{"formula": "GeSi2O6", "sg": "C2", "case": "+1.6% biaxial strain in the (100) plane", "xc": "DFT-PBEsol", "E_strained − E_unstrained [meV atom⁻¹]": 1.261, "mean in-plane normal stress in the tension-positive convention [GPa]": 1.331}